With PBE+D3(BJ), we obtain for NbSnSe4 (No. 10) (same cell size and shape as NbSnS4) a theoretical band gap of 0.00 eV.
With DFT-PBE, we obtain for ScGe2TaO6 (Fm-3m) a theoretical band gap of 1.66 eV.